Calculated properties

With PBEsol, we obtain for Al2InB3N6 (space group P31m) a bulk modulus of 227 GPa.
Calculations on Sc4Pd3PtSb4 (space group P-43m) with MACE-MPA-0 (machine-learned potential) yield a bulk modulus of 100 GPa.
Calculations on TaW2Mo3 (space group Cmm2) with MACE-MPA-0 (machine-learned potential) yield a bulk modulus of 324 GPa.
Calculations on Ti3Ta2Ru5 (space group P2/m) with MACE-MPA-0 (machine-learned potential) yield a bulk modulus of 226 GPa.
Calculations on Zn4S3Te (space group P3m1) with PBEsol yield a bulk modulus of 68 GPa.
With SevenNet-0 (machine-learned potential), we obtain for Hf3C2N (space group Immm) a bulk modulus of 251 GPa.
With PET-MAD-S 1.6+D3(BJ) (machine-learned potential), we obtain for Mg2CdHgI8 (space group Pm) a bulk modulus of 13 GPa.
Calculations on Mo4S7Se (space group Cm) with GFN1-xTB (tight binding) (remark: doubtful: it relaxed to a cell whose proportions differ from the given one's by over 8%) yield a bulk modulus of 51 GPa.
With PBEsol, we obtain for Mg4SSeTe2 (space group Pmm2) a bulk modulus of 43 GPa.
With PBEsol+D3(BJ)-ATM, we obtain for NaLiNb2O6 (space group R3) a bulk modulus of 91 GPa.
Calculations on WMo3Se4S2Te2 (space group Pm) with SevenNet-l3i5+D3(BJ) (machine-learned potential) yield a bulk modulus of 50 GPa.
With EAM (force field), we obtain for W4Mo3 (space group I4/mmm) a bulk modulus of 292 GPa.
Calculations on SiGe5N8 (space group R-3m) with MACE-MPA-0 (machine-learned potential) yield a bulk modulus of 206 GPa.
Calculations on Si2COS (space group Cc) with SevenNet-l3i5 (machine-learned potential) yield a bulk modulus of 55 GPa.
Calculations on GeSi3 (space group P3m1) with MACE-MPA-0 (machine-learned potential) yield a bulk modulus of 81 GPa.
With Stillinger-Weber (force field), we obtain for Zn5S4Se (space group Imm2) a bulk modulus of 82 GPa.